Calculated properties

With PBE, we obtain for ordered Ge0.25Si0.75O2 (P2/m, No. 10) (under uniaxial strain of -3.6% in the [100] direction) a cell parameter a of 4.147 Å, a b-axis length of 2.772 Å, a c of 8.758 Å, a crystal density of 4.699 g/cm^3, an average nearest-neighbour interatomic distance of 1.808 Å and a minimum distance from Ge to its nearest neighbors of 1.862 Å.